Simulation summary

Crystal; Space group; Case; Method; Result
galena (PbS); Fm3̄m, cubic; (100) slab; r2SCAN+rVV10; surface energy per unit area 0.39 J/m2
Ga₁₅PbSnSb₁₅; R3m, rhombohedral; -; r2SCAN+rVV10; net magnetization 0.00 μ_B/atom
(310)-oriented rutile SnO₂ surface; -; -; r2SCAN+rVV10; surface energy per unit area 1.88 J/m2
(0001)-oriented Pd₃Pt₃Sn₂ surface; P6₃/mmc, hexagonal; slab: large; the study of adsorption in BEEF-vdW (on RPBE's structures); "BEEF-vdW ensemble uncertainty in the H adsorption energy 0.13 eV; BEEF-vdW uncertainty in the adsorption energy of CO 0.27 eV; Bayesian error estimate (BEEF-vdW) for the difference in hydrogen and CO adsorption energies 0.17 eV"
TlInSe2; R-3m; -; r2SCAN+rVV10; "shear modulus 23 GPa; Young's modulus 59 GPa"
ScTa₂₄As₁₆S₁₆; Pm, monoclinic; -; r2SCAN meta-GGA; K0 87 GPa
K₂(NO₂)(NO₃); Pmc2₁, orthorhombic; -; r2SCAN meta-GGA; K0 19 GPa
Li4WO5; P-1; -; r2SCAN, Reuss's bound at 300 K; bulk modulus in the Reuss approximation at T = 300 K from the r2SCAN meta-GGA 75.6 GPa